Simulation summary

ωB97X-D3(BJ) run on gaseous P4⁺, doublet, cation of: tetraphosphorus finished: vibrational wavenumber in the harmonic approximation (mode 1 out of 6, lowest first) = 280 cm⁻¹, vibrational wavenumber in the harmonic approximation (mode 2 out of 6, lowest first) = 338 cm⁻¹, vibrational wavenumber in the harmonic approximation (mode 3 out of 6, lowest first) = 370 cm⁻¹, vibrational wavenumber in the harmonic approximation (mode 4 out of 6, lowest first) = 544 cm⁻¹, vibrational wavenumber in the harmonic approximation (mode 5 out of 6, lowest first) = 545 cm⁻¹, vibrational wavenumber in the harmonic approximation (mode 6 out of 6, lowest first) = 659 cm⁻¹
GGA-PBEsol run on single Ru adatom on the Cu_0.75Mo_0.25 top layer of Cu(111) (remark: the adatom is metastable, as it's lower once it enters or rearranges the surface; the added element's arrangement is assumed) finished: closest Mo separation at the energetically most favourable adsorption site = 2.11 angstrom, vertical distance above the outermost atom of the clean surface, at the minimum-energy site = 1.69 angstrom, Bader charge at the lowest-energy site = -0.13 e, size of the adatom's Hirshfeld spin moment at its lowest-energy binding site = 0.02 μB
r²SCAN run on a-InGaZnO (In:Ga:Zn = 1:1:2), In atom (bonded to 6 O; 3.34 Å from the defect) at an O vacancy holding one H (charge +1; as H on metal; the missing O was bonded to 1 In, 1 Ga and 2 Zn; nearest metals Zn at 1.9 Å, Ga at 1.9 Å, In at 2.2 Å, Zn at 2.4 Å and In at 3.4 Å) (remark: not checked against measurements; a learned potential made the glass; without the cell's charged background, about 0.2 eV higher per unit of positive charge; with the core hole its sign may differ) finished: initial-state In 1s core-level binding energy shift relative to the In average in the defect-free film = 0.26 eV, change in the atom's initial-state In 1s binding energy on introducing the defect = 0.36 eV
HSE06 on r²SCAN geometries run on amorphous InGaZnO4 (cooled at 3 K/ps), In atom (neighbours O at 2.11, 2.12, 2.14, 2.19, 2.23 and 2.52 Å; nearest metal Zn at 3.21 Å; 2.56 Å from the defect) at interstitial H (charge 0; as H on metal; nearest metals Zn at 1.8 Å, Zn at 2.1 Å, In at 2.6 Å, Zn at 2.8 Å and In at 3.1 Å) (remark: a learned potential made the glass; the structure isn't a minimum in HSE06; this form is never the stable one in HSE06) finished: s-like net spin within the atom's PAW radius = -0.003 electrons, p-orbital spin population in the atom's PAW sphere = -0.004 electrons, d component of the site-projected spin magnetisation (PAW sphere) = -0.001 electrons
ωB97X-D3(BJ) run on gaseous Mo(cod)(CO)2⁺, doublet, cation of: dicarbonyl(1,5-cyclooctadiene)molybdenum finished: zero point energy (ZPE) = 5.474 eV
r²SCAN run on β-phase Ga2O3 (C2/m) at a doping level of 1.6×10²¹ cm⁻³ (Nb substituting for 4.17% of the Ga atoms), periodic array of neutral dopants, site beside 6 O, at the undoped r2SCAN lattice, site symmetry m, no spin-orbit coupling (remark: not checked against measurements; dopant states pin the Fermi level, so the carrier count is an estimate) finished: E_F relative to the CB edge (undoped host, rigid bands, equal number of added electrons) = 0.778 eV, rigid-band density of states at the Fermi level of the undoped host at the same electron concentration = 1.3e+21 per eV per cm³
PBE0-D3(BJ)//ωB97X-D3(BJ) run on the gas-phase ion-pair formation e⁻ + LaH → La⁺ + H⁻ + e⁻ (remark: not checked against measurements; an atom's spin-orbit lowering may be too small) finished: reaction threshold energy from thermochemistry at 0 K = 7.52 eV
LC-ωPBE-D3(BJ)/SMD//B3LYP-D4 run on aqueous cleavage of the Si-N bond of SiCl(OH)2-NHSiH3 (a cluster model of nitride with leftover Cl) by F⁻, 3 further explicit waters, etchant at 1 mol/L, associative path (remark: this method missed its lab check; a lower path may exist; ωB97M-V's Si-N barriers are far below those from measured etch rates) finished: ΔG‡(25 °C, largest rise from reactants or any earlier minimum) = 77.9 kJ mol⁻¹, log10 of the per-bond transition state theory rate in s⁻¹ at 25 °C in 1 M etchant = -0.8
r²SCAN + T-matrix and Boltzmann transport run on beta-silicon nitride, O dopant on a N site (O_N), 2c (on the threefold axis) N site, charge +1, no free-carrier scattering, 1e20 defects/cm³ (remark: this method missed its lab check on dopants that give free carriers; the defect's scattering is probably a little low; this method makes the pure crystal's conductivity far too high) finished: average inverse relaxation time for phonon-defect scattering at 2 THz (force-constant change ΔK only) = 0.020 ns⁻¹, average inverse relaxation time for phonon-defect scattering at 3 THz (force-constant change ΔK only) = 0.36 ns⁻¹, average inverse relaxation time for phonon-defect scattering at 4 THz (force-constant change ΔK only) = 0.31 ns⁻¹, average inverse relaxation time for phonon-defect scattering at 6 THz (force-constant change ΔK only) = 3.6 ns⁻¹, average inverse relaxation time for phonon-defect scattering at 8 THz (force-constant change ΔK only) = 13 ns⁻¹, average inverse relaxation time for phonon-defect scattering at 12 THz (force-constant change ΔK only) = 19 ns⁻¹
r²SCAN + harmonic transition-state theory run on three-coordinated Ge defect (2 × Ge, 1 × O neighbors) near the interface of Ge(001) with SiO2, 0.6 Å into the Ge from interface 1, total charge 0, reaction: Ge-H → bare Ge + H in a nearby bond (remark: one path at one site in one model; only H's modes are counted; no tunnelling; not checked against measurements) finished: k_H/k_D for the forward reaction at 125 °C = 1.9, k_H/k_D for the forward reaction at 400 °C = 1.6, reverse H/D kinetic isotope effect at 125 °C = 1.5, reverse H/D kinetic isotope effect at 400 °C = 1.4
rev-vdW-DF2 run on a 6-atom Rh cluster on monolayer MoSe2, lowest form found, unreacted with the surface (remark: the same calculation in r2SCAN+rVV10 missed its lab check) finished: energy gain per atom on clustering of isolated adatoms (positive if clustering is favorable) = 1.02 eV, energy to remove one atom from the cluster as an isolated adatom = 1.67 eV, per-atom energy with the bulk metal as zero = 2.09 eV, cohesive energy per atom of the adsorbed cluster, including its bonding to the surface, vs. free atoms (positive = bound) = 4.02 eV
DD-RSH-CAM run on polar orthorhombic zirconium dioxide, C dopant on a Zr site (C_Zr) finished: closest carbon–oxygen distance, charge state +4 = 1.22 angstrom, distance of the C atom from the lattice site, charge +4 = 1.17 angstrom, closest carbon–oxygen distance, charge state +3 = 1.26 angstrom, distance of the C atom from the lattice site, charge +3 = 1.32 angstrom, closest carbon–oxygen distance, charge state +2 = 1.26 angstrom, distance of the C atom from the lattice site, charge +2 = 1.34 angstrom
rev-vdW-DF2//r²SCAN+rVV10 run on amorphous HfO2 with 6.7×10¹⁴ OH/cm², reaction O-[C6H11]* + MoCl5 → O-MoCl4* + [C6H11]Cl at a full inhibitor layer of 3-hexyne (bound by hexyne + H* → C6H11*; 2.5 per nm²), 1.19 nm² cell (remark: not checked against measurements; one patch of a glass that a learned potential made) finished: reaction energy to the adsorbed products, relative to the separated reactants = -1.06 eV
optB88-vdW//rev-vdW-DF2 run on adsorbed layer of P atoms on Al/Co-terminated CoAl(110), 0.91 nm² cell (remark: not checked against measurements) finished: E_form per adsorbate (mean, 13.2 nm⁻², reference states PH3(g), H2(g)) = -0.94 eV, E_form per adsorbate (mean, 15.4 nm⁻², reference states PH3(g), H2(g)) = -0.83 eV, E_form per adsorbate (mean, 17.6 nm⁻², reference states PH3(g), H2(g)) = -0.74 eV
HSE06-D3//r²SCAN+rVV10 run on GaMe3 adsorbed on fluorinated bixbyite In2O3(111), with 10.1 F per nm², coverage 0.56 per nm², intact (remark: not checked against measurements; one of several forms of this termination; at best metastable, as a reacted form is lower in r2SCAN+rVV10; a bond of the surface opens) finished: adsorption energy, defined as E(adsorbate/surface) − E(surface) − E(free adsorbate) = -1.18 eV
optB86b-vdW on r²SCAN geometries run on NiAl (nickel monoaluminide) in Pm-3m, No. 221, Mn diffusion via vacancies, on Al's site, paired with a vacancy of Al (remark: the same calculation in r2SCAN missed its lab check) finished: Q at fixed vacancy concentration = 2.08 eV
r²SCAN run on Al3Sc in Pm-3m, L12 structure, in shear on (111) along [1-10], other stresses relaxed finished: strain along the plane normal under 1.4% shear = 0.0 %, strain along the plane normal under 3.5% shear = 0.1 %, strain along the plane normal under 7% shear = 0.5 %, strain along the plane normal under 10.5% shear = 1.2 %, strain along the plane normal under 14% shear = 2.2 %, strain along the plane normal under 17.5% shear = 3.2 %
r²SCAN+rVV10 run on W6/Al(111), lowest flat-lying form finished: r_min(W-W) within the cluster = 2.51 angstrom, closest contact with a surface Al atom = 2.53 angstrom, Hirshfeld net spin population N↑ − N↓ of the cluster = 0.9 μB, energy to detach the cluster from the support with its shape held frozen (positive if bound) = 17.64 eV
transition-state theory on optB88-vdW//r²SCAN+rVV10 run on amorphous Al2O3 with 7.2×10¹⁴ OH/cm², MoO2Cl2 adsorbed on a full inhibitor layer of tris(dimethylamino)(methyl)silane (bound by SiMe(NMe2)3 + H* → SiC5H15N2* + C2H7N; 1.8 per nm²), less one molecule per cell,, 1.11 nm² cell (remark: not checked against measurements; one patch of a glass that a learned potential made; the slab has a lower form; with estimated vibrations) finished: activation energy of non-dissociative desorption at 400 °C (Arrhenius) = 1.44 eV, common logarithm of k_des in s⁻¹ for the molecularly adsorbed species leaving intact at 250 °C = 3.9, common logarithm of k_des in s⁻¹ for the molecularly adsorbed species leaving intact at 400 °C = 7.1, common logarithm of k_des in s⁻¹ for the molecularly adsorbed species leaving intact at 550 °C = 9.0
RPBE//r²SCAN+rVV10 run on bare W(110) slab, reaction Si(nPr)Cl3 → SiC3H7Cl* + Cl* + Cl* (in which further bonds part too; Si(nPr)Cl3 = trichloro(propyl)silane), 1.13 nm² cell (remark: not checked against measurements; other bonds change too) finished: reaction energy to the adsorbed products relative to the separated reactants (annealed surface) = -1.78 eV
ωB97M-V/SMD//B3LYP-D4 run on silicon nitride wet-etch step in which aqueous HF with acetic acid breaks the Si-N bond of the model cluster Si(NHSiH3)2(OH)-NHSiH3, 3 further explicit waters, etchant at 1 mol/L, its parts already together, associative path (remark: this method missed its lab check; ωB97M-V's Si-N barriers are far below those from measured etch rates) finished: ΔE‡_elec(gas) contribution to ΔG‡ (25 °C) = -40.1 kJ mol⁻¹, solvation part of ΔG_act (continuum model, T = 25 °C) = 0.6 kJ mol⁻¹, zero-point energy contribution to the Gibbs free energy of activation at 25 °C = 12.9 kJ mol⁻¹, thermal enthalpy term in the activation free energy at 25 °C = 0.7 kJ mol⁻¹, entropic component of the activation free energy (−TΔS, 25 °C) = 58.2 kJ mol⁻¹
B2GP-PLYP-D3(BJ)//ωB97X-D3(BJ) run on gaseous Mo(EtCp)(NO), name: (ethylcyclopentadienyl)(nitrosyl)molybdenum (remark: not checked against measurements; a ground state's spin is unsure; spin-contaminated) finished: vertical IP = 6.41 eV, AIE = 6.15 eV, vertical EA = 1.10 eV, EA (adiabatic) = 1.40 eV
HSE06 on r²SCAN geometries (VASP) run on SiC (silicon carbide) in P6_3mc, No. 186, Al on Si's site at the quadruple Shockley stacking fault (4,4) on (0001), 4H polytype, Zhdanov numbers counted towards the Si face, charge -1, relative to its hexagonal site in the bulk on the polar fault's lower-energy side (remark: not checked against measurements; uncertain by about 0.01 eV from the potential step across the fault) finished: E_site (hexagonal stacking, 0.9 Å from the fault midplane toward the anion face) = 0.130 eV, E_site at d = 1.6 Å from the fault center (cation-face side, cubic layer) = 0.147 eV
rev-vdW-DF2//r²SCAN+rVV10 run on La2O3(0001) (hexagonal, hydroxylated, 10.0 OH/nm²), reaction OH* + aniline → NHPh* + H2O, 1.20 nm² cell (remark: r2SCAN+rVV10 missed its lab check on barriers; includes a rearrangement of the surface; the slab has a lower form; the surface has many forms, and lower ones may exist) finished: activation barrier relative to the adsorbed state = 0.34 eV
r²SCAN run on Pt in Fm-3m, (110) surface, 15.3 Å slab, with a stepped cut in a cell of 2.79 × 7.88 Å, for the Pt atom 2.33 Å below the outermost atom (remark: a lower, probably false magnetic state was set aside) finished: QTAIM atomic charge = -0.01 e, minimum Pt-Pt distance = 2.682 angstrom
rev-vdW-DF2//r²SCAN+rVV10 run on HfF4(100), reaction Hf(acac)3* + F* + Hacac(g) → Hf(acac)4* + HF(g) at a top Hf atom (originally bonded to 6 F), 1.52 nm² cell (remark: not checked against measurements; a state may be metastable; crowded by its periodic images) finished: ΔE_uptake of the ligand = 0.78 eV
r²SCAN run on AlN in the flat-layer P6_3/mmc-type hexagonal structure (planarity imposed), 8.33% of cation sites occupied by Sc, clamped to the wurtzite phase's (0001) plane at -1% biaxial strain, one quasi-random Al44Sc4N48 cell (remark: not checked against measurements) finished: unit-cell edge length a = 3.114 angstrom, cell parameter c = 4.489 angstrom
HSE06 ΔSCF on r²SCAN geometries run on amorphous Ga2O3, random atom, defect-free (remark: not checked against measurements; a learned potential made the glass) finished: mean Ga 2p binding energy of 8 sites minus that of all Ga atoms in the defect-free film = 0.06 eV, Ga 2p core-level binding energy shift relative to the Ga average in the defect-free film (minimum over 8 sites) = -0.20 eV, Ga 2p core-level binding energy shift relative to the Ga average in the defect-free film (maximum over 8 sites) = 0.28 eV, Ga 2p binding energy shift scatter (1σ, 8 sites) = 0.17 eV, average Ga 2p binding energy shift of the 4 Ga atoms coordinated by 4 O, with respect to the Ga average in the defect-free film = 0.18 eV, average Ga 2p binding energy shift of the 3 Ga atoms coordinated by 5 O, with respect to the Ga average in the defect-free film = -0.05 eV
r²SCAN+rVV10 run on a-Si:H with C_H = 10 at.% (simulation cell: H12Si108), reaction Si-H + H2O → Si-OH + H2 of one molecule with one Si-H bond, at one 1.5 Å bond picked as typical, with the attacked Si bonded to 2 H and 2 Si, and the leaving H to 1 Si (remark: a learned potential made the glass) finished: calculated Γ-point band gap of the cell before the molecule is introduced = 1.17 eV, calculated E_g (supercell, Γ, pre-reaction complex) = 1.18 eV, calculated band gap E_g at Γ for the transition structure = 1.16 eV, calculated cell bandgap at the Γ point after the reaction = 1.17 eV
GGA-PBEsol run on otherwise H-covered Si(110), band of the bend of SiH bonded to Si (mixed with the bend of SiH bonded to three Si; one mode per cell) at the reacting site after the step SiH2CH3* → SiH* + CH4(g) (at two bonded surface atoms (Si-SiH2CH3 and Si-H)), 1.3 nm² cell (remark: the product may have lower forms) finished: harmonic normal-mode frequency = 584 cm⁻¹
ωB97M-V/C-PCM//B3LYP-D4 run on aqueous cleavage of the Si-Si bond of SiH2(OH)-SiH2BH3⁻ (a cluster model of boron-doped silicon) by HF2⁻, 3 further explicit waters, etchant at 1 mol/L, associative path (remark: this method missed its lab check; the change with temperature is unreliable; continuum solvation is poor at so high a charge) finished: log10 of the per-bond transition state theory rate in s⁻¹ at 80 °C in 1 M etchant = -9.8
LAK on r²SCAN geometries run on a-InGaZnO (In:Ga:Zn = 2:1:2), Ga atom (bonded to 5 O at 1.91 to 2.09 Å), defect-free, quenched sample 1 (remark: such values missed their lab check; a learned potential made the glass) finished: ⁷¹Ga quadrupole coupling constant (C_Q) = -15.9 MHz